DFT results

GGA-PBEsol gives a neutral tin vacancy defect in La₃IrNi₂Sn₃ intermetallic in P31m (27-atom cell) a density of states N(E) averaged over approximately E_F ± 0.4 eV of 0.588 states/eV per atom.

r2SCAN+SOC gives a neutral gold vacancy defect (next to 3 Ca, 1 Ga and 5 Mg) in Ca₂Mg₃Au₂Ga intermetallic in Cm (48-atom cell) a density of states N(E) averaged over approximately E_F ± 0.4 eV of 0.458 states/eV per atom.

WC gives L21 GaMnCo₂ a density of states N(E) averaged over approximately E_F ± 0.4 eV of 0.667 states/eV per atom, a spin polarization near the Fermi level of 62.06 % and a maximum site-projected spin moment of 2.577 μB. Measurements on it find an ordered moment of 3 μB (L21, for Mn).

r2SCAN+D3(BJ)-ATM predicts that neutral gallium on the tin site in In₆GaSn₂ intermetallic in C2/m (27-atom cell) has a density of states N(E) averaged over approximately E_F ± 0.4 eV of 0.437 states/eV per atom.

SOGGA gives an yttrium-for-lanthanum substitution (9-fold site) in La₄NiGa₃ intermetallic in Pmm2 (1 in 16) a density of states N(E) averaged over approximately E_F ± 0.4 eV of 1.020 states/eV per atom.

GGA-PBEsol predicts that CaPd4P2 in P42/mnm has a density of states N(E) averaged over approximately E_F ± 0.4 eV of 0.499 states/eV per atom.

rVV10 predicts that an aluminum-for-tin substitution (site 2 of 2) in ZrNbSn₂S₈ (zirconium niobium tin sulfide) in Pm (1 in 8) has a density of states N(E) averaged over approximately E_F ± 0.4 eV of 0.215 states/eV per atom.

HSE06 predicts that ScHfTi₂Sb₂ (scandium hafnium titanium antimonide) in I4mm has a density of states N(E) averaged over approximately E_F ± 0.4 eV of 0.601 states/eV per atom.

r2SCAN+SOC gives a neutral platinum vacancy defect in Pt₆Ba₂BSb in R3̄m (30-atom cell) a density of states N(E) averaged over approximately E_F ± 0.4 eV of 0.427 states/eV per atom.

GGA-PBEsol gives a nickel-for-copper substitution (site 1 of 2) in LaCu₆In₆ intermetallic in C2/m (1 in 12) a density of states N(E) averaged over approximately E_F ± 0.4 eV of 0.299 states/eV per atom.

HSE06 predicts that Y3PtGa3Sn2 in P31m has a density of states N(E) averaged over approximately E_F ± 0.4 eV of 0.396 states/eV per atom.

HSE06 gives MgGa3 in I4/mmm a density of states N(E) averaged over approximately E_F ± 0.4 eV of 0.312 states/eV per atom.

LDA gives a neutral silicon vacancy defect in Fe₂CaSiP in I4mm (25-atom cell) (remark: doubtful: the result may owe much to the strain of another method's geometry) a density of states N(E) averaged over approximately E_F ± 0.4 eV of 0.807 states/eV per atom, a spin polarization near the Fermi level of -16.16 %, a total magnetization of the cell of 6.34 μB and a maximum site-projected spin moment of 1.759 μB.

r2SCAN+D3(BJ) gives La₂Pd₄Sn₃Ge (lanthanum palladium tin germanide) in C222 a density of states N(E) averaged over approximately E_F ± 0.4 eV of 0.533 states/eV per atom.

r2SCAN+SOC predicts that NbVAl₂ intermetallic in P4/mmm has a density of states N(E) averaged over approximately E_F ± 0.4 eV of 0.604 states/eV per atom.

HISS predicts that neutral gold on the palladium site in Pd₆AuIn₈ intermetallic in R3̄ (30-atom cell) has a density of states N(E) averaged over approximately E_F ± 0.4 eV of 0.274 states/eV per atom.

SOGGA gives a hafnium-for-titanium substitution in α-Cr₂Ti (1 in 8) a density of states N(E) averaged over approximately E_F ± 0.4 eV of 0.660 states/eV per atom.

r2SCAN+SOC gives Ir₂RhAl₃ intermetallic in P4/mmm a density of states N(E) averaged over approximately E_F ± 0.4 eV of 0.269 states/eV per atom.

GGA-PBEsol gives a niobium-for-vanadium substitution (site 3 of 3) in V₅S₈ (vanadium sulfide) in C2/m (1 in 10) a density of states N(E) averaged over approximately E_F ± 0.4 eV of 0.628 states/eV per atom, a spin polarization near the Fermi level of 19.31 %, a total magnetization of the cell of 2.743 μB and a maximum site-projected spin moment of 1.411 μB.

r2SCAN+SOC gives Ta2Mn in I4/mmm a density of states N(E) averaged over approximately E_F ± 0.4 eV of 0.392 states/eV per atom.

GGA-PBEsol gives a phosphorus-for-carbon substitution (next to 6 Zr) in Zr₃YC₂S₂ in P3m1 (1 in 8) a density of states N(E) averaged over approximately E_F ± 0.4 eV of 0.296 states/eV per atom.

vdW-DF3-opt2 gives InAu2Bi in Pmmn a density of states N(E) averaged over approximately E_F ± 0.4 eV of 0.391 states/eV per atom.

r²SCAN predicts that B substituting for N (next to 3 Hf and 3 Nb) in Hf2NbCr2N5 in R3m (1 in 20) has a density of states N(E) averaged over approximately E_F ± 0.4 eV of 0.280 states/eV per atom, a spin polarization near the Fermi level of 13.34 %, a total magnetization of the cell of 21.28 μB and a maximum site-projected spin moment of 2.600 μB.

vdW-DF3-opt2 predicts that Ga substituting for In (site 1 of 3) in CoIn6 in P4/mmm (1 in 24) has a density of states N(E) averaged over approximately E_F ± 0.4 eV of 0.612 states/eV per atom.

SCAN+rVV10 gives Bi₃TeSe₃ in P2₁/m a density of states N(E) averaged over approximately E_F ± 0.4 eV of 0.325 states/eV per atom.

optB88-vdW gives Si substituting for Ge in Ca3PdGa3Ge2 in P31m (1 in 6) a density of states N(E) averaged over approximately E_F ± 0.4 eV of 0.358 states/eV per atom.

SG4 gives neutral gold on the magnesium site (site 1 of 2) in Mg₃Au₁₂In intermetallic in P4/mmm (32-atom cell) a density of states N(E) averaged over approximately E_F ± 0.4 eV of 0.321 states/eV per atom.

r2SCAN+SOC predicts that an oxygen-for-nitrogen substitution in Ca₄Sn₂N (calcium tin nitride) in I4₁/amd (1 in 4) has a density of states N(E) averaged over approximately E_F ± 0.4 eV of 0.457 states/eV per atom.

BEEF-vdW predicts that TiTaMo₂ intermetallic in P4/mmm has a density of states N(E) averaged over approximately E_F ± 0.4 eV of 1.221 states/eV per atom.

GGA-PBEsol predicts that Sr₄TiCoO₈ (strontium titanium cobalt oxide) in Cmmm (remark: doubtful: the average over energy may be far from the value at the Fermi level itself, and can even change the other way) has a density of states N(E) averaged over approximately E_F ± 0.4 eV of 0.328 states/eV per atom.

GGA-PBEsol predicts that an indium-for-magnesium substitution in MgPtAgGa intermetallic in F4̄3m (1 in 8) has a density of states N(E) averaged over approximately E_F ± 0.4 eV of 0.321 states/eV per atom.

HSE06 predicts that TiTaCu in P4/nmm has a density of states N(E) averaged over approximately E_F ± 0.4 eV of 0.749 states/eV per atom.